PBEsol on HSE06 geometries run on wurtzite GaN [P63mc], Cd on Ga's site next to Cd on Ga's site, charge -1, spin 1/2, about Cs symmetry, nucleus: Cd with 4 N at 2.15 to 2.19 Å, part of the defect, 2.19 Å from the atom with the most spin, the lower in isotropic coupling's size of 2 such (remark: the isotropic part lacks core polarization) finished: isotropic hyperfine parameter a(¹¹¹Cd) = 137 MHz, axial hyperfine parameter b of ¹¹¹Cd (defined by A∥ = a + 2b) = -15.8 MHz